Calculated properties

With r2SCAN+rVV10 and r2SCAN, we obtain for MgGa<sub>2</sub>Te<sub>4</sub> (space group I-42m) (remark: signs depend on the cell's orientation) an e<sub>14</sub> of -0.09 C/m² and an e<sub>36</sub> of -0.14 C/m². With r2SCAN meta-GGA, we obtain for CdZn<sub>4</sub>Se<sub>4</sub>S (space group Imm2) a high-frequency edge of the phonon DOS of 326 cm-1, a highest zone-center longitudinal optical phonon frequency of 326 cm-1, a DOS-weighted average phonon frequency ω<sub>av</sub> of 158 cm-1, a Θ<sub>D</sub> from the first moment of the phonon DOS of 304 K, a widest phononic band gap of 16 cm-1 and a vibrational zero-point energy of 29.4 meV atom⁻¹. With r2SCAN meta-GGA, we obtain for Sr<sub>3</sub>Al<sub>2</sub>MoO<sub>9</sub> (space group P-3m1) (at T = 300 K) a κ<sub>L</sub> along a of 8.3 W/m-K, a κ<sub>L</sub> along b of 8.3 W/m-K and a lattice thermal conductivity along [001] of 8.2 W/m-K. Calculations on Bi<sub>2</sub>ZnFeO<sub>6</sub> (space group R3) with r2SCAN+U yield a mean onsite force constant of the bismuth atoms of 188 N/m, a mean onsite force constant of the zinc atoms of 120 N/m, a mean onsite force constant of the iron atoms of 225 N/m and a mean onsite force constant of the oxygen atoms of 132 N/m. With r2SCAN meta-GGA, we obtain for SrCuMnSe3 (space group P21/m) (remark: has imaginary modes) a softest phonon mode frequency (negative if unstable) of -46 cm-1 and a high-frequency edge of the phonon DOS of 226 cm-1. Calculations on Ru2PrP2 (space group I4/mmm) with r2SCAN meta-GGA (remark: without LO-TO splitting) yield a top zone-centre optical mode of 392 cm-1. Calculations on half-Heusler TiPtSn (space group F-43m) with r2SCAN meta-GGA yield a Ti root mean square displacement (1D RMSD) at 298 K of 0.067 Å, a Pt root mean square displacement (1D RMSD) at 298 K of 0.066 Å and a Sn root mean square displacement (1D RMSD) at 298 K of 0.069 Å. With r2SCAN+rVV10, we obtain for MgAl<sub>2</sub>Se<sub>2</sub>S<sub>2</sub> (space group R-3m) (at T = 600 K) a median phonon group velocity (heat-carrying modes, minimum-κ direction) of 1.7 km/s and a median relaxation time of heat-carrying phonons along the lowest-κ direction of 33 ps. Calculations on CaAgScF6 (space group P42nm) with r2SCAN meta-GGA yield a largest component of the Pockels tensor of 0.46 pm/V, a largest EO figure of merit n³r of 1.66 pm/V and a maximum n³r/ε with ε along the applied field of 0.26 pm/V. With r2SCAN meta-GGA, we obtain for rocksalt magnesium selenide (space group Fm-3m) a hole Fröhlich polaron binding energy of 85 meV and an electron polaron binding energy (Fröhlich model) of 47 meV. Calculations on valence-band holes in aluminium iodate (Al(IO<sub>3</sub>)<sub>3</sub>) (space group P6<sub>3</sub>) with HSE06 + spin-orbit coupling (remark: The holes are so heavy that they may hop rather than move in bands, which the calculation assumes) yield a (PF/τ)_max (300 K) of 6.7 ×10¹⁰ W/(m K² s), a (PF/τ)_max (600 K) of 6.5 ×10¹⁰ W/(m K² s) and a (PF/τ)_max (900 K) of 7.9 ×10¹⁰ W/(m K² s). With r2SCAN and r2SCAN+rVV10, we obtain for SrAu<sub>2</sub>GeSe<sub>4</sub> (space group I222) a total (electronic + ionic) dielectric constant of 16.8. Calculations on ZnTe (space group F-43m) with r2SCAN+rVV10 yield a Zn root mean square displacement (1D RMSD) at 0 K of 0.050 Å and a Te root mean square displacement (1D RMSD) at 0 K of 0.039 Å. With r2SCAN meta-GGA, we obtain for ZnO2 (space group Pa-3) a mean coefficient of linear thermal expansion at 100 K of 3.5 ppm/°C, a mean coefficient of linear thermal expansion at 200 K of 7.4 ppm/°C, a mean coefficient of linear thermal expansion at 300 K of 9.1 ppm/°C, a mean coefficient of linear thermal expansion at 400 K of 10.0 ppm/°C, a mean coefficient of linear thermal expansion at 500 K of 10.4 ppm/°C and a mean coefficient of linear thermal expansion at 700 K of 10.8 ppm/°C. Calculations on Mn<sub>2</sub>Ge<sub>3</sub>O<sub>8</sub> (space group C2/m) (at T = 600 K) with r2SCAN+U yield a 50% thermal conductivity accumulation frequency of 79 cm-1 and a 90% thermal conductivity accumulation frequency of 216 cm-1. With r2SCAN meta-GGA, we obtain for alpha-Ta<sub>3</sub>Ge an rms displacement of Ta along c at 298 K of 0.064 Å, a 298 K rms displacement ⟨u_⊥c²⟩^(1/2) of tantalum atoms of 0.063 Å, an rms displacement of Ge along c at 298 K of 0.065 Å and a 298 K rms displacement ⟨u_⊥c²⟩^(1/2) of germanium atoms of 0.068 Å.